First-principles data

Task: estimate the r²SCAN+D3(BJ) result for BiSnRb (P6_3mc).
Answer: cell volume per atom 40 A^3/atom